Simulation summary

When the reaction Mo((CH3)3CN)2(N(CH3)2)2(g) + Zn(C2H5)2(g) → Mo(s) + Zn(g) + 2 CH3C(CH2)CH3(g) + 2 C2H4(g) + 4 HCN(g) + 6 H2(g) is calculated with rev-vdW-DF2 (remark: this method missed its lab check, putting depositions too far uphill), the electronic reaction energy is 10.98 eV, the reaction free energy with each gas at 1 bar (200 °C) is 0.59 eV, the reaction free energy with each gas at 1 bar (300 °C) is -1.21 eV and the reaction free energy with each gas at 1 bar (400 °C) is -3.02 eV.